GeSi2O6 (space group #5) | an optimally tuned hybrid (PBE-based) | tuned short-range exact-exchange admixture: 35.2 % | quadratic spread of the Wannier function used to tune the functional: 1.36 Å²
CrNiRh (space group #123) | r²SCAN (remark: the magnetic order is undecided) | magnetic moment: 0.55 μB per atom
Cs4Pb9 (space group #107) | r2SCAN with spin-orbit coupling | VBM spin splitting (r2SCAN): 52 meV | α_R (VBM, r2SCAN): 0.58 eV Å | r²SCAN VB-edge uniaxial spin fraction: 50 % | overall uniaxial spin fraction at the valence band maximum in r²SCAN: 50 % | r²SCAN spin-splitting energy ΔE at the CBM: 127 meV
NaNi2TeO6 (space group #146) | r2SCAN+rVV10 | theoretical density: 5.70 g/cc | crystal binding energy relative to isolated atoms: 4.35 eV atom⁻¹
CrBeB (space group #63) | r²SCAN | ΔH_f: -0.23 eV atom⁻¹
LuRhBe (space group #194) | r²SCAN | ΔH_f: -0.64 eV atom⁻¹
Pb2SbF7 (space group #63) | GGA-PBE | magnetic moment: 0.00 μB per atom
Ba2Bi2O2S3 (space group #12) | G0W0@r2SCAN (with r2SCAN's spin-orbit coupling added) | calculated lowest direct energy gap at the G0W0 level including spin–orbit interaction: 2.22 eV | calculated ΔE_g (direct minus fundamental, SOC-corrected G0W0): 0.07 eV
CuHgSeI (space group P3m1) | r2SCAN+rVV10 | ΔH_f: -0.12 eV atom⁻¹
Rb2AgInCl6 double perovskite, gap: HSE06, wavelength: 589, thickness: 500 | an independent-particle absorption spectrum (r2SCAN+rVV10, shifted to HSE06's gap) | calculated absorption onset relative to the band gap: 0.74 eV | polarization anisotropy of the absorption onset: 0.00 eV | abs. coeff. (589 nm): 0.00 per μm | photovoltaic efficiency limit for an absorber thickness of 500 nm: 5.4 % | index of refraction at 589 nm: 1.87 | birefringence at 589 nm: 0.000
Na4Be2O(BO3)2 (space group #5) | r²SCAN | magnetic moment: 0.00 μB per atom
KOH·2H2O (space group P4mm), temperature: 400 | PET-MAD | average linear CTE (300–400 K, MD with a universal MLIP): 104.6 ppm/K | max-to-min spread Δα of the unit-cell axial expansivities between 300 and 400 K in MD simulations using a universal potential: 215.9 ppm/K
NaLuF4 (space group I41/amd) | r²SCAN | theoretical density: 6.02 g/cc | formation energy ΔE_cp relative to the most competing phases: 19 meV atom⁻¹
RuPSe (space group #14) | evGW0 from PBE | smallest direct gap from eigenvalue self-consistent GW0: 1.75 eV
Ti7Ta2C6 (space group #148) | a learned potential, which relaxed it where DFT didn't | MLIP equilibrium volume V_0: 12.15 Å^3/atom | ML-potential formation energy at its own relaxed geometry: -0.771 eV atom⁻¹ | distance to the convex hull for the structure optimised solely with a machine-learnt potential: 50 meV atom⁻¹
Tl6PoO12 (space group #148) | r²SCAN | magnetic moment: 0.00 μB per atom